Simulation summary

r2SCAN+rVV10 predicts that the reaction O-H* + O-SiHMe2* → (O)2SiMe2* + H2 (later ligand exchange; following O-H* + SiH2Me2 → O-SiHMe2* + H2; the grafted Si is bonded to one O of the surface) on amorphous SiO2 with 4.1×10¹⁴ OH/cm² (periodic surface cell, 1.45 nm²) (remark: this method missed its lab check on barriers; one patch of a glass that a learned potential made) has an activation energy of 1.57 eV and a reverse activation barrier measured from the adsorbed final state of 2.24 eV.